Zr4Co7Si6 in Im-3m
functional: SCAN
remark: doubtful
density of states within about 0.4 eV of the Fermi level: 0.330 states/eV per atom